Calculated properties

[DFT-r2SCAN] cubic KTlTa₂O₆ (#225): density = 8.97 g/cm³, energy above competing phases = 52 meV/atom, cohesive energy = 6.24 eV/atom
[r2SCAN+rVV10] monoclinic SrZn₂Sb₂ (#12): density = 5.90 g/cm³, cohesive energy = 2.70 eV/atom, states at Fermi level = 0.024 per eV per atom
[r2SCAN+rVV10] rhombohedral LiAl₆Si (#166): density = 1.89 g/cm³, energy above competing phases = 207 meV/atom, cohesive energy = 3.50 eV/atom, states at Fermi level = 0.03 per eV per atom
[r2SCAN+U] triclinic copper(II) hexafluorotitanate (#2): density = 3.70 g/cm³
[r2SCAN+rVV10] tetragonal Cs₂InSe₂I (#119): density = 5.03 g/cm³, energy above competing phases = 52 meV/atom, cohesive energy = 3.15 eV/atom
[rev-vdW-DF2] orthorhombic SnGeSe₂ (#31): density = 5.72 g/cm³, energy above competing phases = 11 meV/atom
[r2SCAN+rVV10] orthorhombic TlTaS₃ (#62): density = 6.96 g/cm³, energy above competing phases = -36 meV/atom, cohesive energy = 4.94 eV/atom
[r2SCAN+rVV10] rhombohedral Pt₄Ge₃As₂Te₃ (#146): density = 10.63 g/cm³, energy above competing phases = 39 meV/atom, cohesive energy = 4.68 eV/atom